We ran r2SCAN meta-GGA on titanium copper silicide (TiCuSi) (Pnma, #62) and found that its shear modulus G is 84 GPa and its Young's modulus is 215 GPa.

When the La-Mn-Pt compound LaMn7Pt24 (Pm-3m, #221) is calculated with r2SCAN meta-GGA, the shear modulus G is 74 GPa and the Young's modulus is 198 GPa.

We ran r²SCAN+U on nickel tantalum oxide (Ni5Ta3O12) (R-3, #148) and found that its shear modulus G is 76 GPa and its Young's modulus is 199 GPa.

We ran r2SCAN meta-GGA on LuThMn18Co20 (I4/m) and found that its shear modulus G is 105 GPa and its Young's modulus is 264 GPa.

We ran r2SCAN meta-GGA on HfTi2TaC3N (R3m, #160) and found that its shear modulus G is 207 GPa and its Young's modulus is 498 GPa.

We ran r2SCAN meta-GGA on the V-Ni-Cu-Zn compound VNi12CuZn2 (P4/mmm, #123) and found that its shear modulus G is 93 GPa and its Young's modulus is 242 GPa.

When sodium mercury telluride (Na16Hg3Te8) (R-3m, #166) is calculated with r²SCAN+rVV10, the shear modulus G is 9 GPa and the Young's modulus is 23 GPa.

When Cu3AuO4 (P2/m) is calculated with r2SCAN meta-GGA, the shear modulus G is 26 GPa and the Young's modulus is 74 GPa.

We ran r²SCAN+rVV10 on titanium zinc antimonide (Ti5ZnSb2) (I4/mcm, #140) and found that its shear modulus G is 74 GPa and its Young's modulus is 186 GPa.

When TiSiN2 (Pmma) is calculated with r2SCAN meta-GGA, the shear modulus G is 145 GPa and the Young's modulus is 354 GPa.

When PbMgTeO6 (P321, #150) is calculated with r2SCAN meta-GGA, the shear modulus G is 61 GPa and the Young's modulus is 158 GPa.

We ran r2SCAN meta-GGA on lithium vanadium oxide (Li3VO4) (I-42m, #121) and found that its shear modulus G is 39 GPa and its Young's modulus is 99 GPa.

We ran r²SCAN+rVV10 on Te2S (C2, #5) and found that its shear modulus G is 13 GPa and its Young's modulus is 33 GPa.

When Mg2Ti3Pd17Au6 (P4/mmm) is calculated with r2SCAN meta-GGA, the shear modulus G is 58 GPa and the Young's modulus is 156 GPa.

When rubidium tantalum niobium sulfide (RbTa22Nb4S4) (P4/mmm, #123) is calculated with r2SCAN meta-GGA, the shear modulus G is 40 GPa and the Young's modulus is 107 GPa.

When Li2CuAl4Si2 (I4/mmm) is calculated with r2SCAN meta-GGA, the shear modulus G is 37.3 GPa and the Young's modulus is 92.9 GPa.

We ran r²SCAN+U+rVV10 on copper chromium oxide (CuCrO4) (P-1, #2) and found that its shear modulus G is 35 GPa and its Young's modulus is 86 GPa.

We ran r²SCAN+rVV10 on Ba4N2I (R-3m) and found that its shear modulus G is 6 GPa and its Young's modulus is 17 GPa.

When Ge3Mo2O12 (P21/c, #14) is calculated with r²SCAN+rVV10, the shear modulus G is 52 GPa and the Young's modulus is 135 GPa.

We ran r2SCAN meta-GGA on RaBa12O6(O2)7 (I4/mmm, #139) and found that its shear modulus G is 38 GPa and its Young's modulus is 96 GPa.

When indium gallium aluminum oxide (InGa2AlO6) (Pbcn, #60) is calculated with r2SCAN meta-GGA, the shear modulus G is 73 GPa and the Young's modulus is 191 GPa.

When AgVTeO6 (P-31c, #163) is calculated with r2SCAN meta-GGA, the shear modulus G is 28 GPa and the Young's modulus is 75 GPa.

We ran r2SCAN meta-GGA on lanthanum magnesium silicide (LaMg2Si2) (P4/mmm, #123) and found that its shear modulus G is 54 GPa and its Young's modulus is 128 GPa.

We ran r2SCAN meta-GGA on the Y-Ir compound Y23Ir20 (R-3m, #166) and found that its shear modulus G is 51 GPa and its Young's modulus is 135 GPa.